First-principles data

| Compound | Case | Method | Remark | Energy to release H into an interstitial site 4.9 Å into 4H-SiC, Fermi level at the 4H-SiC conduction-band minimum [eV] |
|---|---|---|---|---|
| N on C's site with added H near the interface of nitrided SiO2 on the polar faces of 4H-SiC | interface 1 of nitrided SiO2 on Si-face 4H-SiC (0001), 1.4 Å into the 4H-SiC | HSE06 | one site in one model; not checked against measurements | 0.84 |